Computed values

compound & case & functional & remark & result \\
\hline
gas-phase reaction TiCl2(NH2)2 → TiCl(NH2)2 + Cl & - & ωB97M(2)//PBE0-D3(BJ) & - & bond dissociation enthalpy at 298 K 414.8 kJ/mol \\
interstitial atom of N sitting inside the free-standing WSi$_{2}$N$_{4}$ monolayer & - & r²SCAN+rVV10 with spin–orbit coupling & the same atoms are lower as another defect; an unsure charge correction; such values missed their lab check & transition level above valence band (-1/-2) 2.70 eV; transition level below conduction band (-1/-2) -0.48 eV; transition level relative to the vacuum level (-1/-2) -2.51 eV \\
the gas-phase dissociative ionization e⁻ + BBr2(SH) → BBr(SH)⁺ + Br + 2 e⁻ & - & B2GP-PLYP-D3(BJ)//ωB97X-D3(BJ) & not checked against measurements & thermochemical threshold energy at 0 K 11.25 eV \\
Si3Ge (P-4m2) with C on 12.5% of the Ge sites (1.5×10²¹ cm⁻³) & ordered alloy, periodic array of neutral dopants, at the undoped r2SCAN lattice, no spin-orbit coupling & TASK on r²SCAN geometries & not checked against measurements & energy of the conduction valley at 0.33 of the way from Γ to Z relative to the band edge (undoped host) 0.254 eV; change on doping in the energy of the conduction valley at 0.33 of the way from Γ to Z relative to the band edge -0.020 eV \\